Computed values

the gas-phase ion-pair formation e⁻ + BCl2(OPh) → BCl(OPh)⁺ + Cl⁻ + e⁻; PBE0-D3(BJ)//ωB97X-D3(BJ) (remark: not checked against measurements); thermodynamic threshold (T = 0 K): 8.15 eV
silicon (110), monolayer hydrogen-terminated (one H per top Si atom), after 0.8 H per nm² are replaced by bromine, lateral cell area of 1.25 nm²; r²SCAN+rVV10; initial mean Bader charge of surface Si later bonded to 1 added Br: 0.67 e; mean net atomic charge (Bader) after modification, surface Si with 1 added Br neighbours: 0.41 e; mean d(Si–Si) of intact back bonds, pre-modification, surface Si receiving 1 added Br: 2.346 Å; average backbond length to Si after the modification for surface Si bound to 1 of the added Br (intact backbonds only): 2.344 Å
process SiClI(g) + e⁻ → SiI(g) + Cl⁺(g) + 2e⁻; r²SCAN-D4//ωB97X-D3(BJ) (remark: not checked against measurements); thermodynamic threshold (T = 0 K): 17.31 eV
amorphous InGaZnO_x (In/Ga/Zn molar ratio 2/1/1), In atom (bonded to 5 O at 2.03 to 2.31 Å), quenched sample no. 1, free of defects; r²SCAN with semicore states (remark: such values missed their lab check, which had only other elements; a learned potential made the glass); ¹¹⁵In C_Q: -130 MHz
Al₂Ti (Cmmm), with lattice parameters ordered a < b; PBEsol + defect scattering theory (remark: not checked against measurements); residual resistivity per at.% excess Al in the dilute limit, with Al_Ti antisite defects: 39.0 μΩ cm
Si3N4 on the polar faces of GaN, Ga atom (bonded to 1 H at 1.61 Å and 3 N at 1.95 to 1.97 Å; 0.6 Å into the GaN from the interface at the Ga face (0001) of GaN) in a stack; HSE06 (remark: one small model of the interface); ground-state intrinsic atomic orbital (IAO) charge on the gallium atom: 0.71 e
hexafluoroacetylacetone (enol) adsorbed on bare rutile SnO2(110), coverage 0.78 per nm², reacted: split into C5HO2F6 (on Sn) and H (on O), 1 O-H bond opened; rev-vdW-DF2//r²SCAN+rVV10 (remark: not checked against measurements; depends on the slab's thickness; other products may be lower); reactive adsorption energy from the gas (negative if exothermic): -2.51 eV
TiSi2 (Fddd), Fe on Ti's site, rich limits set by the pure elements or spontaneous vacancies, ignoring other compounds; optB86b-vdW on r²SCAN geometries (remark: not checked against measurements); solution energy of Fe under Ti-rich conditions, relative to bulk Fe: 1.47 eV; solution energy of Fe under Si-rich conditions, relative to bulk Fe: -0.18 eV
C dopant at the coincidence-site-lattice interface between Ru(0001) and two stacked graphene sheets, one solute atom in 0.82 nm², cells matched 13:16 at the surfaces, in-plane twist 13.9°, graphene strains -1% and -1%; r²SCAN+rVV10 (remark: not checked against measurements; an idealized interface, with no sites tried inside the graphene); minimum segregation energy over all sites, relative to an interstitial site in bulk Ru (negative if bound): -0.26 eV
single Ir adatom at an A-type step on Ir(111) with 50% Ta in the edge row, at every other site; transition-state theory on RPBE with r²SCAN+rVV10's prefactor (remark: the same calculation in r2SCAN+rVV10 missed its lab check on barriers; the added element's arrangement is assumed); step-edge diffusion hop rate per path along the lower side of the step at 25 °C: 4.4e-10 s⁻¹; step-edge diffusion hop rate per path along the lower side of the step at 100 °C: 1.1e-05 s⁻¹; step-edge diffusion hop rate per path along the lower side of the step at 250 °C: 1.2 s⁻¹; step-edge diffusion hop rate per path along the lower side of the step at 400 °C: 760 s⁻¹
solid Hf(C5H4SiMe3)(C7H7) (C5H4SiMe3 has SMILES C[Si](C)(C)c1cc[cH-]c1, C7H7 has SMILES C1=CC=C[CH-]C=C1), molecular crystal, space group P21/c, 4 formula units per primitive cell, hypothetical packing copied from the Zr analogue; rev-vdW-DF2 (remark: this method missed its lab check on differences between like compounds; probably too high, as the crystal has no thermal expansion or disorder); Δ_subS at 298 K and 1 bar: 225 J/(mol K)
reaction of Ti(CH₃)Cl₃ with SiH₄ to form Ti(SiH₃)Cl₃ and CH₄ in the gas phase; transition-state theory with Eckart tunneling on CCSD(T)//ωB97X-D3(BJ) (remark: not checked against measurements; its basis overbinds saddles with such heavy atoms, so the barrier is probably too low); log10(k∞/cm³ molecule⁻¹ s⁻¹) at 100 °C: -29.5; log10(k∞/cm³ molecule⁻¹ s⁻¹) at 200 °C: -26.1; log10(k∞/cm³ molecule⁻¹ s⁻¹) at 300 °C: -23.8; log10(k∞/cm³ molecule⁻¹ s⁻¹) at 400 °C: -22.1
coherently strained Cu on Au(110), film thickness of 3 monolayers; r²SCAN+rVV10 (remark: two layers have merged into one denser, buckled layer); electron work function: 4.67 eV; closest film–substrate contact to Au, first film layer: 2.56 Å; Bader charge per atom in the first layer: 0.22 e; unsigned Hirshfeld spin moment per atom in the outermost layer: 0.00 μB; d-band centre of the outermost atomic layer, referenced to the Fermi energy: -2.24 eV
calcium disilicide (R3̄m), jump of one matrix silicon atom into an adjacent vacant silicon site, Si(6c) → Si(6c) jump between equivalent sites, d = 3.87 Å, fractional displacement (0, 1, 0), site with nearest neighbor Si at 2.38 Å; PBEsol + a wind-force scattering model (remark: the same calculation in r2SCAN missed its lab check; may be far off, as the crystal has few carriers; may depend on the cell's size; the calculated sign isn't robust); electron-wind coefficient K = Z*_wind ρ for current along the jump (negative for a push along the electron flow): 3 μΩ cm
gas-phase ion-pair formation e⁻ + As(NMe2) → As⁻ + NMe2⁺ + e⁻; ωB97M-V//ωB97X-D3(BJ) (remark: not checked against measurements; a ground state's spin is unsure; the ion is taken intact, though it has a lower isomer); thermodynamic threshold (T = 0 K): 10.22 eV
short-circuited TiN(111)/Al₀.₆₇Sc₀.₃₃N(0001)/TiN(111) capacitor with a wurtzite film and Ti-terminated electrodes, monodomain ordered-alloy ferroelectric (zigzag minority-cation chains) 6 cation layers thick, B1 TiN constrained to its in-plane lattice, abrupt interfaces; PBEsol on r²SCAN+rVV10 geometries (remark: not checked against measurements; the electrode is strained by up to 5.6%; the film is so thin that its interfaces distort its middle; a band edge may be pinned at the Fermi level); out-of-plane E-field in the film (negative if depolarizing): 10.1 MV/cm
β-ZrF₄(100) slab, reaction Zr* + F* + HI(g) → ZrI* + HF(g) at a top Zr atom (originally bonded to 6 F), lateral cell area of 1.54 nm²; ωB97M-V//r²SCAN+rVV10 (remark: not checked against measurements); ΔE_rxn for the ligand-uptake step: 0.43 eV
Mo((CH₃)₃CN)* → Mo* + (CH₃)₃CN* on the Si-terminated Mo₅Si₃(110) surface; r²SCAN+rVV10//rev-vdW-DF2 (remark: this method puts whole depositions too far uphill); energy of reaction with all species adsorbed separately: 0.43 eV
a-InGaZnO₄ (low density, 4.75 g/cc), In atom (bonded to 6 O; to 5 O without the defect; 2.81 Å from the defect) at interstitial H (charge +1; as a hydroxyl; nearest metals Zn at 2.4 Å, Ga at 2.5 Å, Ga at 2.6 Å, In at 2.8 Å and In at 3.0 Å); HSE06 on r²SCAN geometries (remark: such values missed their lab check, which had only other elements; a learned potential made the glass; includes a lasting rearrangement of the glass); ¹¹⁵In C_Q: 252 MHz
beta-silicon nitride, O_N–C_Si center, charge -1, C1 symmetry, local vibrational mode: the 2nd highest of 2, mainly a stretch of Si-C, in a phonon gap; RPBE at r²SCAN's lattice (remark: its lab check passed, but had no case like this; may lie within the host's longitudinal optical band); harmonic frequency: 754 cm-1
layered hexagonal GaN alloyed with Nd (33.3% of the cation sublattice), flat layers imposed, stress-free, Ga₃₂Nd₁₆N₄₈ SQS supercell, one configuration; r²SCAN+rVV10 (remark: not checked against measurements); cell parameter a: 3.566 Å; lattice constant c: 5.147 Å
tantalum disilicide (P6₂22), cobalt diffusion via vacancies, Si-site substitutional–vacancy pair, vacancy also on the Si site; r2SCAN (remark: not checked against measurements); binding energy of the solute–vacancy pair (positive values mean binding): -0.01 eV
non-crystalline SiO₂ with 4.1 surface OH groups per square nanometer, reaction O-H* + Ru(PhEt)(Et-chd) → O-Ru(PhEt)(Et-chd·H)* (Ru(PhEt)(Et-chd) = (1-ethyl-1,4-cyclohexadiene)(ethylbenzene)ruthenium) at a full inhibitor layer of (dimethylamino)trimethylsilane (bound by SiMe3(NMe2) + H* → SiC3H9* + C2H7N; 2.8 per nm²), lateral cell area: 1.45 nm²; optB88-vdW//r²SCAN+rVV10 (remark: not checked against measurements; a higher saddle may lie on the way; a spectator ligand has slipped on or left its metal; an unconfirmed saddle; one patch of a glass that a learned potential made; the slab has a lower form); apparent barrier (transition state vs. separated reactants): 2.76 eV; transition-state destabilization by the inhibitor (positive if raised), inhibited minus uninhibited surface at their respective best sites: 3.93 eV
bare Cu(111), inhibitor layer of trimethylamine (bound by NMe3 → C3H8N* + ½ H2), 1.48 nm² cell; optB88-vdW//r²SCAN+rVV10 (remark: r2SCAN+rVV10 missed its lab check on layers' densities and losses; this layer may not form); reaction energy per molecule for raising the grafting density from 0 to 0.7 nm⁻²: 0.18 eV; reaction energy per molecule for raising the grafting density from 0.7 to 1.3 nm⁻²: 0.29 eV; reaction energy per molecule for raising the grafting density from 1.3 to 2 nm⁻²: 0.23 eV
an isolated pair of neutral Ar and Zn atoms, lowest electronic state found, relative to the separate atoms; scalar-relativistic PBE0 (remark: not checked against measurements); interatomic potential energy U(r) at r = 1.8 Å: 4.263 eV; interatomic potential energy U(r) at r = 2 Å: 2.367 eV; interatomic potential energy U(r) at r = 2.2 Å: 1.365 eV; interatomic potential energy U(r) at r = 2.4 Å: 0.797 eV; interatomic potential energy U(r) at r = 2.6 Å: 0.462 eV; interatomic potential energy U(r) at r = 2.8 Å: 0.263 eV
gallium(III) nitride, Cu_Ga defect, defect charge -1, spin magnetic moment 1 μB; HSE06; on-site force constant of Cu along the softest direction: 7.7 eV/Å²; on-site IFC of Cu (intermediate axis): 8.1 eV/Å²; on-site spring constant k_max of copper in the direction of greatest stiffness: 13.3 eV/Å²
alpha-aluminum oxide, Cuᵢ defect, charge 0, spin 1/2, about C1 symmetry, nucleus: O with 4 Al at 1.89 to 2.03 Å and 1 Cu at 2.33 Å, 3.7 Å from the atom with the most spin; HSE06 (remark: this charge is never the stable one); isotropic ¹⁷O HFCC: -23.9 MHz; ¹⁷O anisotropic hfi parameter (A∥ − a)/2: -1.62 MHz; ¹⁷O nuclear quadrupole coupling e²Qq/h: 2.12 MHz; asymmetry parameter of the electric-field-gradient (EFG) tensor: 0.61; atomic spin population (Voronoi partitioning): 0.014 electrons; Ns↑ − Ns↓ in the atom's PAW sphere: 0.002 electrons
amorphous InGaZnO_x (In/Ga/Zn molar ratio 1/1/4), O atom (bonded to 2 In and 2 Zn at 1.97 to 2.34 Å), quenched sample no. 4, free of defects; LAK on r²SCAN geometries (remark: such values missed their lab check; a learned potential made the glass; the sign means little, as η is near 1); ¹⁷O quadrupole coupling constant (C_Q): -2.42 MHz
CH₃C(CH₂)OH adsorbed at the Ru/Si-terminated (110) face of CsCl-type RuSi; detailed balance with unit sticking on rev-vdW-DF2 (remark: this method missed its lab check on binding energies); desorption rate constant at 200 °C, log10(k/s⁻¹): 7.8; desorption rate constant at 300 °C, log10(k/s⁻¹): 9.3; desorption rate constant at 400 °C, log10(k/s⁻¹): 10.4
Co-doped monoclinic HfO₂ (P21/c) with Co on 9.38% of cation sites and charge-compensating vacancies on 4.69% of O sites, stress-free, Hf₂₉Co₃O₆₁ SQS supercell, one configuration; r²SCAN+rVV10; Q_Bader(Co), mean: 1.37 e; Q_Bader(Hf), mean: 2.71 e; Q_Bader(O), mean: -1.36 e
aluminum nitride, Hᵢ–V_Al center, charge 0, spin 1, about Cs symmetry, nucleus: Al with 4 N at 1.87 to 1.89 Å, 1.87 Å from the atom with the most spin, mean of 2 alike, the lower in isotropic coupling's size of 2 such; r²SCAN on HSE06 geometries (remark: the isotropic part lacks core polarization); ²⁷Al Fermi contact coupling A_iso: -13.3 MHz; ²⁷Al dipolar hyperfine coupling b (A∥ = a_iso + 2b): 0.32 MHz
atomic O on the H-terminated Ge(111) surface, with every outermost Ge atom capped by one H, 0.80 adsorbates per nm²; r²SCAN+rVV10 (remark: not checked against measurements; at best metastable, as a reacted form is lower in r2SCAN+rVV10; a bond of the surface opens); adsorption energy, defined as E(adsorbate/surface) − E(surface) − E(free adsorbate): -4.59 eV; E_ads (vs. ½ O₂): -1.76 eV